Relaxed structures from a DFT study of Ru(C2H5)Cp(CO)2 adsorbed on Ru(0001) precovered with 7.5 O per nm²

They can include metastable forms and reference structures, such as a clean host or a free molecule. Learned potentials proposed many of the starting structures, and made any amorphous part.

A slab (C9H10O14Ru101), relaxed in rev-vdW-DF2 with the first 50 atoms held:
134
Lattice="13.5531 0 0 -6.7765 11.7373 0 0 0 27.5" pbc="T T F"
Ru 0 1.565 6
Ru 2.711 1.565 6
Ru 5.421 1.565 6
Ru 8.132 1.565 6
Ru 10.842 1.565 6
Ru -1.355 3.912 6
Ru 1.355 3.912 6
Ru 4.066 3.912 6
Ru 6.777 3.912 6
Ru 9.487 3.912 6
Ru -2.711 6.26 6
Ru 0 6.26 6
Ru 2.711 6.26 6
Ru 5.421 6.26 6
Ru 8.132 6.26 6
Ru -4.066 8.607 6
Ru -1.355 8.607 6
Ru 1.355 8.607 6
Ru 4.066 8.607 6
Ru 6.776 8.607 6
Ru -5.421 10.955 6
Ru -2.711 10.955 6
Ru 0 10.955 6
Ru 2.711 10.955 6
Ru 5.421 10.955 6
Ru 1.355 0.782 8.138
Ru 4.066 0.782 8.138
Ru 6.777 0.782 8.138
Ru 9.487 0.782 8.138
Ru 12.198 0.782 8.138
Ru 0 3.13 8.138
Ru 2.711 3.13 8.138
Ru 5.421 3.13 8.138
Ru 8.132 3.13 8.138
Ru 10.843 3.13 8.138
Ru -1.355 5.477 8.138
Ru 1.355 5.477 8.138
Ru 4.066 5.477 8.138
Ru 6.777 5.477 8.138
Ru 9.487 5.477 8.138
Ru -2.711 7.825 8.138
Ru 0 7.825 8.138
Ru 2.711 7.825 8.138
Ru 5.421 7.825 8.138
Ru 8.132 7.825 8.138
Ru -4.066 10.172 8.138
Ru -1.355 10.172 8.138
Ru 1.355 10.172 8.138
Ru 4.066 10.172 8.138
Ru 6.777 10.172 8.138
Ru 2.713 1.538 10.237
Ru -0.015 6.265 10.232
Ru 5.446 6.265 10.232
Ru 1.358 8.586 10.249
Ru 4.067 8.588 10.249
Ru 0.024 1.569 10.255
Ru 5.402 1.563 10.256
Ru 8.13 1.576 10.276
Ru 10.85 1.574 10.276
Ru -1.349 3.917 10.263
Ru 1.343 3.906 10.318
Ru 4.081 3.907 10.316
Ru 6.778 3.921 10.264
Ru 9.491 3.9 10.274
Ru -2.69 6.256 10.271
Ru 2.713 6.271 10.321
Ru 8.116 6.25 10.265
Ru -4.065 8.613 10.274
Ru -1.336 8.594 10.271
Ru 6.766 8.593 10.269
Ru 2.715 10.945 10.289
Ru -5.401 10.975 10.291
Ru -2.722 10.974 10.287
Ru 0.02 10.968 10.262
Ru 5.414 10.966 10.265
Ru 9.489 5.526 12.308
Ru -1.354 10.162 12.31
Ru 6.789 10.163 12.314
Ru 6.858 0.725 12.406
Ru 12.127 0.722 12.41
Ru 1.368 0.779 12.418
Ru 4.053 0.779 12.412
Ru -0.042 3.098 12.434
Ru 5.467 3.104 12.429
Ru 8.239 3.146 12.388
Ru 10.739 3.143 12.392
Ru -1.359 5.497 12.406
Ru 6.784 5.501 12.414
Ru -2.721 7.822 12.386
Ru 0 7.803 12.402
Ru 5.418 7.798 12.393
Ru 8.155 7.817 12.412
Ru 2.712 7.879 12.429
Ru 1.312 10.238 12.433
Ru 4.12 10.235 12.434
Ru 9.49 0.711 12.535
Ru 2.712 3.219 12.461
Ru 1.439 5.422 12.47
Ru 3.988 5.424 12.471
Ru -4.051 10.11 12.478
O -0.044 1.49 13.641
O 5.47 1.494 13.629
O -1.489 3.901 13.632
O 6.915 3.901 13.632
O 1.307 8.66 13.647
O 4.115 8.657 13.645
O 2.713 1.585 13.66
O 0.009 6.243 13.661
O 5.413 6.244 13.665
O 8.09 -0.001 13.811
O 4.112 11.736 13.811
O 2.713 4.688 13.852
C 7.859 9.164 14.012
C -2.545 9.381 14.009
O 6.886 9.8 14.444
O -1.534 9.959 14.444
H 9.288 5.186 14.598
Ru -4.048 8.369 14.789
H -4.21 11.106 15.102
C 9.439 6.05 15.26
H -1.875 6.258 15.318
C -2.852 6.571 15.682
H 7.334 6.541 15.868
C -4.231 10.342 15.889
C 8.402 6.718 15.983
H -5.253 10.296 16.281
H -2.178 10.61 16.602
C -3.103 7.578 16.653
C 9.021 7.662 16.848
C -3.215 10.664 16.96
H -2.345 8.148 17.18
H -3.384 11.709 17.274
H 8.508 8.308 17.554
H -3.317 10.042 17.861
